Computed values

Task: estimate the r2SCAN+rVV10 result for a surface W atom (bonded to H and 10 W; level with the adsorbate-free surface's top heavy atom; one of 2 alike) beside reacted Ti(NMe2)4 (split into C8H23N4Ti (on W) and H (on W)) on bare W(110) (coverage 0.88 per nm²) (remark: other products may be lower).
Answer: interatomic distance between bonded W and H atoms 2.05 Å, W-W bond length (min) 2.67 Å and longest W–W bond 3.17 Å